Formula, Symmetry, System, Theory, Remark, Result
monoclinic zirconium dioxide, P21/c, "Si substitutional on Zr paired with a Sr substitutional on Zr, defect charge -1, electron spin 1/2, point symmetry ~C1", PBEsol on HSE06 geometries, this charge is never the stable one, spin population summed over all O atoms 1.01 electrons; spin population summed over all Si atoms 0.00 electrons; spin population summed over all Sr atoms 0.01 electrons; spin population summed over all Zr atoms -0.01 electrons
ZrSiO4, I41/amd, "P on Si's site next to a vacancy of O, charge 0, spin 1/2, about Cs symmetry", PBEsol on HSE06 geometries, -, spin population summed over all O atoms 0.23 electrons; spin population summed over all P atoms 0.10 electrons; spin population summed over all Si atoms 0.02 electrons; spin population summed over all Zr atoms 0.65 electrons